Computed values

r2SCAN+rVV10 gives VW2Se4S2 in P3m1 a V 3d partial density of states at the Fermi level per eV per V atom of 0.40, a W 5d partial density of states at the Fermi level per eV per W atom of 0.18, a Se 4p partial density of states at the Fermi level per eV per Se atom of 0.033 and a S 3p partial density of states at the Fermi level per eV per S atom of 0.028.
r²SCAN predicts that Hf2AsN in P63/mmc has a Hf 5d partial density of states at the Fermi level per eV per Hf atom of 0.24, an As 4s partial density of states at the Fermi level per eV per As atom of 0.004, an As 4p partial density of states at the Fermi level per eV per As atom of 0.037 and a N 2p partial density of states at the Fermi level per eV per N atom of 0.029.
r²SCAN predicts that RuN2 in Pnnm has a Ru 4d partial density of states at the Fermi level per eV per Ru atom of 0.64 and a N 2p partial density of states at the Fermi level per eV per N atom of 0.17.
r²SCAN gives La3Pt4Sb4 in Immm a La 5d partial density of states at the Fermi level per eV per La atom of 0.44, a La 4f partial density of states at the Fermi level per eV per La atom of 0.050, a Pt 5d partial density of states at the Fermi level per eV per Pt atom of 0.19, a Sb 5s partial density of states at the Fermi level per eV per Sb atom of 0.017 and a Sb 5p partial density of states at the Fermi level per eV per Sb atom of 0.16.